DFT results

Q: What does r²SCAN+rVV10 give for Na2Ru3Rh3P5 [I-4m2]?
A: The N(EF) is 0.288 per eV per atom.

Q: What does DFT (r2SCAN) give for monoclinic PtBaP [P2_1/c, no. 14]?
A: The N(EF) is 0.043 per eV per atom.